Relaxed structures from a DFT study of LaCp3 adsorbed on hydroxylated α-Al2O3(0001), with 15.3 bridging OH per nm²

They can include metastable forms and reference structures, such as a clean host or a free molecule. Learned potentials proposed many of the starting structures, and made any amorphous part.

A slab (Al49C15H36LaO84), relaxed in r2SCAN+rVV10 with the first 35 atoms held:
185
Lattice="12.5758 0 0 -6.2879 10.891 0 0 0 28" pbc="T T F"
Al 0.001 0 5
Al 8.085 1.556 5
Al 3.594 3.112 5
Al -0.897 4.668 5
Al 7.187 6.224 5
Al 2.696 7.78 5
Al -1.796 9.335 5
O 11.002 0.59 5.137
O 1.299 1.069 5.137
O 3.871 1.453 5.137
O 6.511 2.146 5.137
O 9.383 2.625 5.137
O -0.621 3.009 5.137
O 2.019 3.702 5.137
O 4.892 4.181 5.137
O 7.464 4.565 5.137
O -2.472 5.258 5.137
O 0.401 5.737 5.137
O 2.972 6.121 5.137
O 5.612 6.814 5.137
O -4.091 7.293 5.137
O -1.519 7.677 5.137
O 1.121 8.369 5.137
O 3.994 8.848 5.137
O 6.565 9.233 5.137
O -3.37 9.925 5.137
O -0.498 10.404 5.137
O 2.074 10.789 5.137
Al 5.391 1.038 6.002
Al 0.899 2.594 6.002
Al 8.984 4.149 6.002
Al 4.492 5.705 6.002
Al 0.001 7.261 6.002
Al -4.49 8.817 6.002
Al 3.594 10.373 6.002
Al 2.696 0.519 6.281
Al 10.78 2.075 6.281
Al 6.289 3.631 6.281
Al 1.797 5.187 6.28
Al -2.694 6.742 6.282
Al 5.39 8.298 6.281
Al 0.899 9.854 6.28
O 4.275 0.063 7.284
O 6.787 0.556 7.279
O 9.597 0.932 7.279
O -0.217 1.621 7.279
O 2.298 2.114 7.277
O 5.104 2.486 7.28
O 7.869 3.176 7.279
O 10.382 3.67 7.279
O 0.615 4.044 7.279
O 3.376 4.732 7.277
O 5.891 5.225 7.275
O 8.7 5.601 7.279
O -1.114 6.289 7.281
O 1.399 6.781 7.277
O 4.207 7.155 7.277
O 6.971 7.846 7.279
O -3.093 8.343 7.283
O -0.282 8.714 7.281
O 2.48 9.4 7.279
O 4.993 9.895 7.277
O -4.771 10.268 7.283
Al 0.001 -0.001 8.15
Al 3.592 3.111 8.147
Al 7.187 6.223 8.149
Al 2.696 7.777 8.149
Al 8.086 1.553 8.152
Al -0.896 4.666 8.152
Al -1.792 9.334 8.154
Al 5.388 1.039 8.612
Al 0.894 2.595 8.611
Al 8.982 4.147 8.611
Al 4.489 5.703 8.61
Al -0.001 7.26 8.612
Al -4.492 8.82 8.614
Al 3.591 10.371 8.611
O 8.359 0.118 9.464
O 11.184 0.477 9.467
O 1.108 0.965 9.461
O 3.865 1.658 9.473
O 6.702 2.031 9.459
O 9.198 2.518 9.467
O -0.622 3.232 9.466
O 2.205 3.587 9.464
O 4.705 4.068 9.454
O 7.463 4.786 9.461
O -2.287 5.144 9.467
O 0.216 5.63 9.469
O 2.971 6.339 9.464
O 5.797 6.697 9.46
O 8.302 7.188 9.465
O -1.526 7.9 9.457
O 1.309 8.255 9.46
O 3.811 8.74 9.462
O 6.563 9.456 9.46
O -3.181 9.821 9.495
O -0.694 10.308 9.483
Al 2.679 0.522 10.393
Al 10.779 2.073 10.391
Al 6.294 3.625 10.38
Al 1.802 5.181 10.394
Al -2.694 6.737 10.384
Al 5.391 8.293 10.387
Al 0.903 9.848 10.386
Al 12.548 0.019 10.719
Al 8.063 1.571 10.725
Al 3.581 3.127 10.713
Al -0.918 4.685 10.724
Al 7.163 6.232 10.719
Al 2.68 7.793 10.719
Al -1.812 9.348 10.73
O 5.13 2.638 11.521
O -0.267 8.862 11.534
O -4.762 10.445 11.549
O 6.933 0.441 11.614
O 9.605 1.096 11.567
O -0.422 1.54 11.629
O 2.448 1.996 11.592
H 0.327 2.16 11.645
O 7.659 3.092 11.629
O -2.046 3.556 11.61
O 0.623 4.211 11.574
O 3.176 4.64 11.626
O 6.028 5.108 11.594
O 8.706 5.768 11.566
O -1.317 6.211 11.625
O 1.552 6.667 11.61
H -0.563 6.826 11.629
O 4.22 7.322 11.566
O 6.772 7.766 11.602
O -2.933 8.22 11.621
H 7.525 8.379 11.57
O 2.284 9.322 11.61
O 5.145 9.777 11.609
H 3.038 9.936 11.636
H 4.848 0.588 11.677
H 8.41 3.708 11.661
H 3.929 5.255 11.658
O -2.183 10.849 11.766
H 5.337 2.801 12.439
H -1.665 3.276 12.445
H -2.546 7.904 12.442
H 7.294 0.16 12.459
H 9.776 1.33 12.479
H 2.752 1.779 12.476
H 0.783 4.478 12.479
H 6.35 4.841 12.458
H 8.861 6.008 12.479
H 1.917 6.41 12.461
H 4.385 7.559 12.479
H -0.111 9.056 12.46
H 5.508 9.512 12.459
H -4.625 10.67 12.47
H -4.702 8.802 13.422
H 3.777 3.139 13.591
H 1.257 9.242 13.584
H 6.385 2.467 14.081
H -0.652 7.389 14.076
H 0.862 0.39 14.273
C -4.508 9.234 14.389
C 4.173 2.655 14.473
C 0.608 9.2 14.453
C 5.537 2.349 14.748
C -0.361 8.197 14.737
C -4.873 10.533 14.832
La -1.995 10.638 14.799
H -3.504 7.557 15.426
C -3.883 8.569 15.453
C 3.426 2.386 15.63
C 0.745 10.008 15.594
H 2.362 2.539 15.735
H 1.431 10.835 15.696
C 5.611 1.913 16.084
C -0.789 8.384 16.064
C -4.486 10.645 16.184
H 6.508 1.632 16.612
C 4.306 1.903 16.622
H -1.494 7.766 16.597
C -3.855 9.444 16.564
C -0.129 9.517 16.59
H 1.636 0.605 16.825
H -3.459 9.224 17.545
H 4.037 1.621 17.631
H -0.24 9.909 17.591
